DFT results

trigonal Cd₂Zn₄Se₃Te₃ in No. 156 was studied in r²SCAN, where its E_f equals -0.65 eV per atom.

Within LDA, Fe5CoAl3Si3 in Imm2 (remark: doubtful: it includes the strain energy of another functional's geometry) is found to have an E_f of -0.55 eV per atom.

Within HSE06, tetragonal Ti-Ru-Au compound Ti₃Ru₂Au in No. 123 is found to have an E_f of -0.72 eV per atom.

Within mBEEF, tetragonal Zr-Nb-In compound ZrNbIn in No. 107 is found to have an E_f of -0.11 eV per atom.

Within HSE06, monoclinic potassium silver zinc oxide KAgZn₃O₄ in No. 8 is found to have an E_f of -1.19 eV per atom.

Within LDA, hexagonal zirconium zinc phosphide Zr₆Zn₂P in No. 189 (remark: doubtful: it includes the strain energy of another functional's geometry) is found to have an E_f of -0.51 eV per atom.

Within HSE06, rhombohedral Ti-Nb-Ru compound Ti₂Nb₂Ru in No. 166 is found to have an E_f of -0.25 eV per atom.

monoclinic indium aluminum telluride InAlTe₂ in No. 12 was studied in TPSS (remark: doubtful: it includes the strain energy of another functional's geometry), where its E_f equals -0.30 eV per atom.

tetragonal Ca₃STe₂ in No. 139 was studied in PBEsol+D3(BJ), where its E_f equals -1.85 eV per atom.

tetragonal Sr-Ag-Sn compound SrAgSn₃ in No. 107 was studied in r²SCAN, where its E_f equals -0.33 eV per atom.

Within r²SCAN, monoclinic Tl₃In₂Cl₂Br₃ in No. 8 is found to have an E_f of -1.00 eV per atom.

Within HSE06, VCrW in I4mm is found to have an E_f of 0.24 eV per atom.

trigonal cesium lithium indium chloride Cs₂LiInCl₆ in No. 164 was studied in r²SCAN+SOC (remark: doubtful: it includes the strain energy of another functional's geometry), where its E_f equals -1.95 eV per atom.

Within LDA, rhombohedral magnesium tin fluoride MgSnF₆ in No. 148 (remark: doubtful: it includes the strain energy of another functional's geometry) is found to have an E_f of -3.09 eV per atom.

Within PBEsol, Rb2Mg2PAs in P4mm is found to have an E_f of -0.65 eV per atom.

Within PET-MAD-S 1.6+D3(BJ) (machine-learned potential), rhombohedral Cs₃PS₃ in No. 160 is found to have an E_f of -1.20 eV per atom.

monoclinic Pb₃Zn₃TeSe₅ in No. 8 was studied in rVV10, where its E_f equals -0.37 eV per atom.

trigonal Ge₂SnS₃Se₃ in No. 156 was studied in HSE06+D3(BJ) (remark: doubtful: it includes the strain energy of another functional's geometry), where its E_f equals -0.34 eV per atom.

Within LDA, rhombohedral Pd-Cu compound Pd₄Cu₃ in No. 146 (remark: doubtful: it includes the strain energy of another functional's geometry) is found to have an E_f of -0.04 eV per atom.

Within PBEsol+D3(BJ), orthorhombic Al₅PSb₄ in No. 44 (remark: doubtful: it includes the strain energy of another functional's geometry) is found to have an E_f of -0.09 eV per atom.

Within PET-MAD-S 1.6 (machine-learned potential), monoclinic mercury zinc cadmium telluride HgZn₂CdTe₄ in No. 6 is found to have an E_f of -0.49 eV per atom.

Within PET-OMat-S (machine-learned potential), tetragonal Sc-Rh-Cu compound ScRh₂Cu in No. 123 is found to have an E_f of -0.51 eV per atom.

tetragonal Hf-Nb-Ga compound Hf₂NbGa in No. 123 was studied in PBEsol, where its E_f equals -0.27 eV per atom.

Zr2MoWGe4Si4 in C222 was studied in LDA (remark: doubtful: it includes the strain energy of another functional's geometry), where its E_f equals -0.38 eV per atom.